Computed values

Task: estimate the the study of doping limits (r2SCAN+rVV10, against HSE06's band edges) result for CaMg2Sb2 (space group P-3m1).
Answer: VBM-referenced Fermi energy at the hole-doping limit -0.52 eV and n-type doping limit below the CBM -0.24 eV

Q: What does the study of doping limits (r2SCAN, against HSE06's band edges) give for NaCl-type barium monosulfide?
A: The VBM-referenced Fermi energy at the hole-doping limit is -0.10 eV and the n-type doping limit below the CBM is -1.57 eV.